First-principles data

diamond cubic silicon [Fd$\bar{3}$m, no. 227], complex of a substitutional C impurity and interstitial Cr, charge 0, spin 2, about Cs symmetry, nucleus: Si with 4 Si at 2.31 to 2.39 Å and 1 Cr at 2.57 Å, 2.57 Å from the atom with the most spin / r2SCAN on HSE06 geometries (remark: the isotropic part lacks core polarization) / isotropic part of the ²⁹Si hyperfine tensor 7.36 MHz / anisotropic ²⁹Si hyperfine constant b (A∥ = a + 2b) 0.43 MHz